With PBE, we obtain for the (010) surface of MoP2 in Cmc21 (16.7 Å film) a DOS near EF (about ±0.2 eV) of 0.226 states/eV per atom.

Calculations on YSeH (11-20) in P-6m2, hexagonal (9.5 Å film) with PBEsol yield a film thickness measured between the outermost atomic centers of 7.902 angstrom and a shortest nearest-neighbor distance of 2.043 angstrom.

With PBE, we obtain for the (11-20) surface of Nb2CN in P3m1 (8.3 Å film) an average nearest-neighbor distance ⟨dNN⟩ of 2.017 angstrom, a film thickness measured between the outermost atomic centers of 6.759 angstrom and a shortest nearest-neighbor distance of 1.972 angstrom.

With PBE0@PBE, we obtain for C (111) in Fd-3m, cubic (6.2 Å film, hydrogen-capped) an E_vac − E_CBM of 0.45 eV.